Computed values

SrCaMgPAs in Cmc21, +1.2% biaxial strain in the (100) plane by r2SCAN meta-GGA => energy relative to the unstrained structure 1.902 meV atom⁻¹, mean in-plane stress (negative in compression) 1.033 GPa
Hf3ZrO8 in Amm2, +2% biaxial strain in the (001) plane by PET-MAD-S 1.6 (machine-learned potential) => energy relative to the unstrained structure 16.14 meV atom⁻¹, mean in-plane stress (negative in compression) 11.27 GPa
RbCo3O6 in C2/m, -2% biaxial strain in the (010) plane by SevenNet-l3i5 (machine-learned potential) => energy relative to the unstrained structure 3.058 meV atom⁻¹, mean in-plane stress (negative in compression) -1.781 GPa
CoPtNi in P3m1, +3% biaxial strain in the (11-20) plane by DFT (PBEsol) (remark: doubtful) => energy relative to the unstrained structure 30.30 meV atom⁻¹
CaZrSiGeO7 in P1, -2.4% biaxial strain in the (001) plane by DFT (PBEsol) => energy relative to the unstrained structure 10.45 meV atom⁻¹, mean in-plane stress (negative in compression) -5.195 GPa
W3MoO12 in I4mm, -2% biaxial strain in the (110) plane by DFT (PBEsol) => energy relative to the unstrained structure 9.446 meV atom⁻¹, mean in-plane stress (negative in compression) -5.408 GPa
CoSc2O in R-3m, -3% uniaxial strain along [0001] by PET-OMat-S (machine-learned potential) => energy relative to the unstrained structure 6.237 meV atom⁻¹, longitudinal stress in uniaxial tension (+) or compression (−) -4.400 GPa
Ag2ZnSiSSe3 in Cm, -1.2% biaxial strain in the (001) plane by r2SCAN meta-GGA => energy relative to the unstrained structure 1.190 meV atom⁻¹, mean in-plane stress (negative in compression) -0.372 GPa
Y9In3O2 in P-3m1, +3.6% shear strain between [11-20] and [1-100] by MACE-MPA-0 (machine-learned potential) => energy relative to the unstrained structure 3.831 meV atom⁻¹, shear component of the stress tensor 1.395 GPa
K3TeO3F3 in R3, +1.5% biaxial strain in the (0001) plane by SevenNet-l3i5+D3(BJ) (machine-learned potential) => energy relative to the unstrained structure 1.561 meV atom⁻¹, mean in-plane stress (negative in compression) 0.948 GPa
ordered Zr0.5Ti0.5O2 in P-421m, +1% uniaxial strain along [001] by PET-OMat-S (machine-learned potential) => energy relative to the unstrained structure 1.242 meV atom⁻¹, longitudinal stress in uniaxial tension (+) or compression (−) 3.382 GPa
CH3SiNO in Pnma, -1% biaxial strain in the (001) plane by rVV10 => energy relative to the unstrained structure 0.118 meV atom⁻¹, mean in-plane stress (negative in compression) -0.192 GPa
CuGa2PS2 in I-4m2, +4.5% uniaxial strain along [001], other dimensions held by MACE-MPA-0 (machine-learned potential) => energy relative to the unstrained structure 10.59 meV atom⁻¹, longitudinal stress in uniaxial tension (+) or compression (−) 3.713 GPa
Si5Ge3Sn2 in Cm, +1.5% uniaxial strain along [001] by SevenNet-0 (machine-learned potential) => energy relative to the unstrained structure 0.977 meV atom⁻¹, longitudinal stress in uniaxial tension (+) or compression (−) 0.931 GPa
Ti3Pt4Bi4 in I-42m, -2% biaxial strain in the (100) plane by r2SCAN meta-GGA => energy relative to the unstrained structure 7.861 meV atom⁻¹, mean in-plane stress (negative in compression) -2.704 GPa
CrRh2Pb in I4/mmm, +2% biaxial strain in the (001) plane by PET-OMat-S (machine-learned potential) => energy relative to the unstrained structure 4.486 meV atom⁻¹, mean in-plane stress (negative in compression) 2.088 GPa
ordered SnS0.75Te0.25 in Amm2, +0.8% biaxial strain in the (100) plane by DFT (PBEsol) => energy relative to the unstrained structure 0.750 meV atom⁻¹, mean in-plane stress (negative in compression) 0.650 GPa
Al5N3PAs in Imm2, +1% biaxial strain in the (010) plane by PET-OMat-S (machine-learned potential) => energy relative to the unstrained structure 1.834 meV atom⁻¹, mean in-plane stress (negative in compression) 2.009 GPa
MnHg3Se4 in P-43m, +1% biaxial strain in the (111) plane by N12 => energy relative to the unstrained structure 1.217 meV atom⁻¹, mean in-plane stress (negative in compression) 0.802 GPa
Sc2Si4O11 in P-1, +1.6% uniaxial strain along [100] by SevenNet-l3i5+D3(BJ) (machine-learned potential) => energy relative to the unstrained structure 1.460 meV atom⁻¹, longitudinal stress in uniaxial tension (+) or compression (−) 2.019 GPa
MgZn2O3 in P-3m1, +1.6% biaxial strain in the (0001) plane by MACE-MPA-0 (machine-learned potential) => energy relative to the unstrained structure 5.206 meV atom⁻¹, mean in-plane stress (negative in compression) 5.063 GPa
Pt4Cu3 in R3, -1.5% uniaxial strain along [1-100] by MEAM (force field) => energy relative to the unstrained structure 1.437 meV atom⁻¹, longitudinal stress in uniaxial tension (+) or compression (−) -2.243 GPa
Sb2SSeTe in C2/m, -1% biaxial strain in the (100) plane by vdW-DF2 => energy relative to the unstrained structure 1.507 meV atom⁻¹, mean in-plane stress (negative in compression) -0.743 GPa
ordered GaAs0.5Sb0.5 in R3m, -1% biaxial strain in the (10-10) plane by MACE-MPA-0 (machine-learned potential) => energy relative to the unstrained structure 1.640 meV atom⁻¹, mean in-plane stress (negative in compression) -0.991 GPa